{"formula": "Ge wet-etch step modeled by Ge-Ge cleavage of the GeH2F-GeH3 cluster with HF in water", "case": "extra explicit waters: 3, etchant: 1 M, mechanism: associative", "xc": "ωB97M-V/SMD//B3LYP-D4", "remark": "this method missed its lab check; ωB97M-V's barriers for Ge and SiGe are far above those from measured etch rates", "ΔE‡_elec(gas) contribution to ΔG‡ (25 °C) [kJ/mol]": 129.5, "continuum solvation correction ΔΔG_solv to the free-energy barrier at 25 °C [kJ/mol]": -21.9, "contribution of the zero-point energy change to the free energy of activation at 25 °C [kJ/mol]": -11.7, "ΔH‡_thermal (25 °C, excl. ZPE) [kJ/mol]": 5.5, "activation entropy term −TΔS‡ at 25 °C [kJ/mol]": 36.7}